Crystal & Symmetry & Functional & Result \\
\hline
Al1 Au1 Sn1 & #129 & r2SCAN meta-GGA & K$_{0}$ 87 GPa \\
Zr2TiNi3PdAs4 & Pm & r2SCAN meta-GGA & 4d-projected electron count per Zr site in the occupied bands 3.1; band center ε_4d − E$_{F}$ of occupied Zr states -3.11 eV; 3d-projected electron count per Ti site in the occupied bands 2.9; band center ε_3d − E$_{F}$ of occupied Ti states -2.34 eV; 3d-projected electron count per Ni site in the occupied bands 8.9; band center ε_3d − E$_{F}$ of occupied Ni states -2.27 eV \\
B1 In1 Sc1 Zr2 & #123 & r2SCAN meta-GGA & Sc-site V$_{zz}$ -10.0 ×10²¹ V/m²; EFG asymmetry parameter η at the Sc site 0.00; absolute value of the nuclear quadrupole coupling constant of scandium 53.2 MHz; Sc NQR frequency ν$_{NQR}$ (highest line) 11.4 MHz; Zr-site V$_{zz}$ -25.8 ×10²¹ V/m²; EFG asymmetry parameter η at the Zr site 0.13 \\
Ba2SrAg3Bi4 & P-4m2 & r2SCAN+rVV10 & Ba-5d N(E$_{F}$) per eV per Ba atom 0.12; Sr-4d N(E$_{F}$) per eV per Sr atom 0.037; Ag-4d N(E$_{F}$) per eV per Ag atom 0.033; Bi-6s N(E$_{F}$) per eV per Bi atom 0.019; Bi-6p N(E$_{F}$) per eV per Bi atom 0.22 \\
C$_{13}$H$_{9}$N$_{5}$O$_{5}$Zn & #15 & r2SCAN+rVV10 & shear modulus μ 12.8 GPa; Young's modulus 34.0 GPa; negative ratio of transverse to axial strain 0.33; ρ 2.02 g/cm3; bulk modulus (K) 23.4 GPa; universal elastic anisotropy index 7.2 \\
Br6 Rb3 Sn1 & #148 & r2SCAN+rVV10 & cell volume per atom 38.3 Å³/atom \\
RbLaCr2O8 & P4/nnc & r2SCAN meta-GGA & n-type DOS effective mass 2.0 m₀; effective density of states in the conduction band at room temperature 6.9e+19 per cm³; spacing of the two lowest CBs 0.13 eV; hole effective mass 3.2 m₀; m*$_{DOS}$,h 5.2 m₀; 300 K effective density of valence-band states N$_{V}$ 3e+20 per cm³ \\
Br6 Li2 Pd1 Tl1 & #2 & r2SCAN+rVV10 & VB1–VB2 splitting in the spin channel of the VBM 0.65 eV \\
Cl6 Cs2 Hg1 Np1 & #59 & r2SCAN+rVV10 & E$_{f}$ -2.04 eV/atom \\
PF5 & I4/m & r2SCAN+rVV10 & bandgap pressure coefficient α$_{P}$ 39.7 meV/GPa; calculated dE_g/d ln V -0.65 eV; calculated a$_{V}$ (lowest direct gap) -1.13 eV; bulk modulus (K) 16.5 GPa \\
Np1 Po1 & #166 & r2SCAN+rVV10 & R(450 nm) 24 %; R(550 nm) 30 %; R(633 nm) 34 %; R(650 nm) 34 % \\
Ag7 In1 Mg2 Sb2 & #65 & r2SCAN meta-GGA & interband contribution to ε$_{2}$ at 0.5 eV 71; interband contribution to ε$_{2}$ at 0.75 eV 75; interband contribution to ε$_{2}$ at 1 eV 52; interband contribution to ε$_{2}$ at 1.25 eV 32; interband contribution to ε$_{2}$ at 1.5 eV 22; interband contribution to ε$_{2}$ at 2 eV 19 \\
potassium lutetium sulfide & #166 & r2SCAN + spin-orbit coupling & spin-splitting energy ΔE (VB) 0.00 meV; spin-splitting parameter α of the valence band 0.00 eV Å; spin splitting Δ$_{CB}$ 0.00 meV; SOC-induced spin-splitting parameter α (conduction band) 0.00 eV Å \\
Ag1 Ca1 Ga2 & #62 & r2SCAN meta-GGA & 4d-projected electron count per Ag site in the occupied bands 9.8; band center ε_4d − E$_{F}$ of occupied Ag states -5.02 eV; 4s-projected electron count per Ga site in the occupied bands 1.2; band center ε_4s − E$_{F}$ of occupied Ga states -6.30 eV; 4p-projected electron count per Ga site in the occupied bands 2.6; band center ε_4p − E$_{F}$ of occupied Ga states -2.68 eV \\
NiCuSi & P21/m & r2SCAN meta-GGA & interband contribution to ε$_{2}$ at 0.5 eV 49; interband contribution to ε$_{2}$ at 0.75 eV 36; interband contribution to ε$_{2}$ at 1 eV 34; interband contribution to ε$_{2}$ at 1.25 eV 37; interband contribution to ε$_{2}$ at 1.5 eV 27; interband contribution to ε$_{2}$ at 2 eV 14 \\
Li8TcO6 & R-3 & r2SCAN meta-GGA & E$_{f}$ -2.00 eV/atom \\
C11H6ClN4O3Re & P-1 & r2SCAN+rVV10 & convex hull distance ΔE$_{hull}$ 254 meV per atom; crystal binding energy relative to isolated atoms 5.47 eV/atom; ρ 2.56 g/cm3; heat of formation with spin-orbit effects included -0.236 eV/atom \\
Mn1 Sn3 Te4 & #65 & r2SCAN+rVV10 & density of states at the Fermi energy 0.005 per eV per atom \\
O3 Sn1 Zr1 & #148 & r2SCAN+rVV10 & K$_{0}$ 40 GPa \\
P1 Pd1 Pt1 Sr1 & #44 & r2SCAN meta-GGA & interband contribution to ε$_{2}$ at 3 eV 11; interband contribution to ε$_{2}$ at 5 eV 4.2 \\
Bi2 Fe1 O6 Y1 & #146 & r2SCAN+U & cell volume per atom 14.2 Å³/atom \\
Cu3 La2 Ni2 & #12 & r2SCAN meta-GGA & cell volume per atom 19.0 Å³/atom \\
Co1 O4 Ta1 & #12 & r2SCAN + spin-orbit coupling & spin-splitting energy ΔE (VB) 0.00 meV; spin-splitting parameter α of the valence band 0.00 eV Å; spin splitting Δ$_{CB}$ 0.00 meV; SOC-induced spin-splitting parameter α (conduction band) 0.00 eV Å \\
C2 La6 N1 Se3 & #12 & r2SCAN meta-GGA & ħω_p (intraband, unscreened) 2.73 eV; lowest principal unscreened plasma frequency 2.55 eV; energy of the lowest plasmon mode 0.88 eV; photon-energy span of the clear window above the plasmon 0.13 eV; solar absorptance of an opaque sample 71 %; luminous transmittance of a 10 nm thick film 65 % \\